Simulation summary

TiGeO$_4$ (I$\bar{4}$m2) | r²SCAN | strongest IR peak position 522 cm⁻¹ | integrated intensity of the strongest infrared absorption band 4000 km/mol | total IR intensity 8211 km/mol | highest polar longitudinal optical phonon frequency 846 cm⁻¹
Cs2LiAsO4 (Cmc21) | r²SCAN | strongest IR peak position 804 cm⁻¹ | integrated intensity of the strongest infrared absorption band 583 km/mol | total IR intensity 3155 km/mol | highest polar longitudinal optical phonon frequency 852 cm⁻¹
kieserite-type MgSeO$_4$·H$_2$O | r²SCAN | strongest IR peak position 3281 cm⁻¹ | integrated intensity of the strongest infrared absorption band 2676 km/mol | total IR intensity 6859 km/mol | highest polar longitudinal optical phonon frequency 3360 cm⁻¹
X1-gadolinium oxyorthosilicate | GGA-PBEsol | strongest IR peak position 912 cm⁻¹ | integrated intensity of the strongest infrared absorption band 729 km/mol | total IR intensity 6438 km/mol | highest polar longitudinal optical phonon frequency 1025 cm⁻¹